## CsCdBr3 (P63/mmc), electrons
HSE06+SOC results
(PF/τ)_max (300 K, abs(S) ≥ 100 μV/K): 2.4 ×10¹⁰ W/(m K² s)
(PF/τ)_max (600 K, abs(S) ≥ 100 μV/K): 6.9 ×10¹⁰ W/(m K² s)
(PF/τ)_max (900 K, abs(S) ≥ 100 μV/K): 14 ×10¹⁰ W/(m K² s)

## ordered CuAlTe1.5S0.5 (#5), conduction electrons
HSE06+SOC results
(PF/τ)_max (300 K, abs(S) ≥ 100 μV/K): 1.9 ×10¹⁰ W/(m K² s)
(PF/τ)_max (600 K, abs(S) ≥ 100 μV/K): 27 ×10¹⁰ W/(m K² s)

## LaAu3Sc4O12 (#204), conduction electrons
r2SCAN+SOC results
maximum S²σ/τ at 300 K: 15 ×10¹⁰ W/(m K² s)
maximum S²σ/τ at 600 K: 36 ×10¹⁰ W/(m K² s)
maximum S²σ/τ at 900 K: 45 ×10¹⁰ W/(m K² s)

## ErHCl (R-3m), electrons
r2SCAN+SOC results
remark: The undoped crystal's own electrons and holes change the coefficient by 10 μV/K or more up to 10²¹ per cm³ at 300 K, up to 10²¹ at 600 K and up to 10²¹ at 900 K, and the second set's often at heavier doping and lower temperature too. Those values hang on the overlap, and on giving electrons and holes the same relaxation time. r2SCAN can close a real gap. In the DFT code and without spin-orbit coupling, HSE06 gives these bands no gap
maximum S²σ/τ at 300 K: 3.4 ×10¹⁰ W/(m K² s)
maximum S²σ/τ at 600 K: 9.7 ×10¹⁰ W/(m K² s)
maximum S²σ/τ at 900 K: 15 ×10¹⁰ W/(m K² s)

## AgCuCdSiTe4 (#82), conduction electrons
HSE06+SOC results
maximum S²σ/τ at 300 K: 4.6 ×10¹⁰ W/(m K² s)
maximum S²σ/τ at 600 K: 14 ×10¹⁰ W/(m K² s)
maximum S²σ/τ at 900 K: 26 ×10¹⁰ W/(m K² s)

## MgPSeS2 (#12), mobile holes (h⁺)
HSE06+SOC results
maximum S²σ/τ at 300 K: 14 ×10¹⁰ W/(m K² s)
maximum S²σ/τ at 600 K: 27 ×10¹⁰ W/(m K² s)
maximum S²σ/τ at 900 K: 38 ×10¹⁰ W/(m K² s)

## InGeS3 (#12), conduction electrons
r2SCAN+SOC results
remark: The undoped crystal's own electrons and holes change the coefficient by 10 μV/K or more up to 10¹⁸ per cm³ at 900 K, and the second set's often at heavier doping and lower temperature too. Those values hang on the gap, and on giving electrons and holes the same relaxation time. r2SCAN usually makes a gap too narrow. HSE06 gives these bands a gap of 1.41 eV
(PF/τ)_max (300 K, abs(S) ≥ 100 μV/K): 8.7 ×10¹⁰ W/(m K² s)

## β-LiAl (#227), conduction electrons
r2SCAN+SOC results
remark: The undoped crystal's own electrons and holes change the coefficient by 10 μV/K or more up to 10²¹ per cm³ at 300 K, up to 10²¹ at 600 K and up to 10²¹ at 900 K, and the second set's often at heavier doping and lower temperature too. Those values hang on the overlap, and on giving electrons and holes the same relaxation time. r2SCAN can close a real gap. HSE06 gives these bands no gap
maximum S²σ/τ at 300 K: 10 ×10¹⁰ W/(m K² s)
maximum S²σ/τ at 600 K: 33 ×10¹⁰ W/(m K² s)
maximum S²σ/τ at 900 K: 59 ×10¹⁰ W/(m K² s)

## ordered HgGe0.5Si0.5As2 (#82), conduction electrons
r2SCAN+SOC results
remark: The undoped crystal's own electrons and holes change the coefficient by 10 μV/K or more up to 10¹⁸ per cm³ at 300 K, up to 10¹⁸ at 600 K and up to 10¹⁹ at 900 K, and the second set's often at heavier doping and lower temperature too. Those values hang on the gap, and on giving electrons and holes the same relaxation time. r2SCAN usually makes a gap too narrow
maximum S²σ/τ at 300 K: 2.5 ×10¹⁰ W/(m K² s)
maximum S²σ/τ at 600 K: 9.9 ×10¹⁰ W/(m K² s)
maximum S²σ/τ at 900 K: 22 ×10¹⁰ W/(m K² s)

## BaYZn3GaO7 (#186), conduction electrons
r2SCAN+SOC results
maximum S²σ/τ at 300 K: 2.4 ×10¹⁰ W/(m K² s)
maximum S²σ/τ at 600 K: 6.4 ×10¹⁰ W/(m K² s)
maximum S²σ/τ at 900 K: 12 ×10¹⁰ W/(m K² s)

## BaCaTe2 (R-3m), electrons
HSE06+SOC results
maximum S²σ/τ at 300 K: 10 ×10¹⁰ W/(m K² s)
maximum S²σ/τ at 600 K: 28 ×10¹⁰ W/(m K² s)
maximum S²σ/τ at 900 K: 50 ×10¹⁰ W/(m K² s)

## Ba2Cu2HfS5 (#12), conduction electrons
r2SCAN+SOC results
remark: The undoped crystal's own electrons and holes change the coefficient by 10 μV/K or more up to 10¹⁹ per cm³ at 600 K and up to 10¹⁹ at 900 K, and the second set's often at heavier doping and lower temperature too. Those values hang on the gap, and on giving electrons and holes the same relaxation time. r2SCAN usually makes a gap too narrow. HSE06 gives these bands a gap of 1.07 eV
maximum S²σ/τ at 300 K: 5.1 ×10¹⁰ W/(m K² s)
maximum S²σ/τ at 600 K: 15 ×10¹⁰ W/(m K² s)
maximum S²σ/τ at 900 K: 24 ×10¹⁰ W/(m K² s)

## BaSrHfSnO6 (#216), conduction electrons
HSE06+SOC results
(PF/τ)_max (600 K, abs(S) ≥ 100 μV/K): 6.7 ×10¹⁰ W/(m K² s)
(PF/τ)_max (900 K, abs(S) ≥ 100 μV/K): 16 ×10¹⁰ W/(m K² s)

## Sc6WO12 (#148), conduction electrons
r2SCAN+SOC results
remark: The electrons are so heavy that they may hop rather than move in bands, which the calculation assumes
maximum S²σ/τ at 300 K: 4.5 ×10¹⁰ W/(m K² s)
maximum S²σ/τ at 600 K: 3.2 ×10¹⁰ W/(m K² s)
maximum S²σ/τ at 900 K: 2.9 ×10¹⁰ W/(m K² s)

## PtS2 (#166), mobile holes (h⁺)
r2SCAN+SOC results
remark: The undoped crystal's own electrons and holes change the coefficient by 10 μV/K or more up to 10¹⁸ per cm³ at 900 K, and the second set's often at heavier doping and lower temperature too. Those values hang on the gap, and on giving electrons and holes the same relaxation time. r2SCAN usually makes a gap too narrow. HSE06 gives these bands a gap of 1.77 eV
maximum S²σ/τ at 300 K: 40 ×10¹⁰ W/(m K² s)
maximum S²σ/τ at 600 K: 71 ×10¹⁰ W/(m K² s)
maximum S²σ/τ at 900 K: 89 ×10¹⁰ W/(m K² s)

## MgGa2GeN4 (#121), conduction electrons
HSE06+SOC results
maximum S²σ/τ at 300 K: 1.9 ×10¹⁰ W/(m K² s)
maximum S²σ/τ at 600 K: 5.3 ×10¹⁰ W/(m K² s)
maximum S²σ/τ at 900 K: 9.5 ×10¹⁰ W/(m K² s)

## Suzuki phase Li6MgBr8, conduction electrons
HSE06+SOC results
maximum S²σ/τ at 300 K: 2.4 ×10¹⁰ W/(m K² s)
maximum S²σ/τ at 600 K: 6.6 ×10¹⁰ W/(m K² s)
maximum S²σ/τ at 900 K: 12 ×10¹⁰ W/(m K² s)

## PbFCl-type NdSeF, conduction electrons
DFT-HSE06 results
maximum S²σ/τ at 300 K: 3.1 ×10¹⁰ W/(m K² s)
maximum S²σ/τ at 600 K: 8.6 ×10¹⁰ W/(m K² s)
maximum S²σ/τ at 900 K: 16 ×10¹⁰ W/(m K² s)

## ordered Mg0.5Hg0.5SnAs2 (#82), conduction electrons
HSE06+SOC results
maximum S²σ/τ at 300 K: 0.71 ×10¹⁰ W/(m K² s)
maximum S²σ/τ at 600 K: 2.0 ×10¹⁰ W/(m K² s)
maximum S²σ/τ at 900 K: 3.8 ×10¹⁰ W/(m K² s)

## Ge-III, conduction electrons
HSE06+SOC results
(PF/τ)_max (300 K, abs(S) ≥ 100 μV/K): 5.3 ×10¹⁰ W/(m K² s)
(PF/τ)_max (600 K, abs(S) ≥ 100 μV/K): 99 ×10¹⁰ W/(m K² s)

## Cu2SnTe3 (Imm2), holes
HSE06+SOC results
(PF/τ)_max (600 K, abs(S) ≥ 100 μV/K): 14 ×10¹⁰ W/(m K² s)
(PF/τ)_max (900 K, abs(S) ≥ 100 μV/K): 29 ×10¹⁰ W/(m K² s)

## corundum-type Mg4Ta2O9, mobile holes (h⁺)
r2SCAN+SOC results
maximum S²σ/τ at 300 K: 16 ×10¹⁰ W/(m K² s)
maximum S²σ/τ at 600 K: 20 ×10¹⁰ W/(m K² s)
maximum S²σ/τ at 900 K: 18 ×10¹⁰ W/(m K² s)

## SrAgSeF (#129), mobile holes (h⁺)
r2SCAN+SOC results
(PF/τ)_max (300 K, abs(S) ≥ 100 μV/K): 7.9 ×10¹⁰ W/(m K² s)

## Y6SeO12 (#148), mobile holes (h⁺)
r2SCAN+SOC results
maximum S²σ/τ at 300 K: 15 ×10¹⁰ W/(m K² s)
maximum S²σ/τ at 600 K: 18 ×10¹⁰ W/(m K² s)
maximum S²σ/τ at 900 K: 17 ×10¹⁰ W/(m K² s)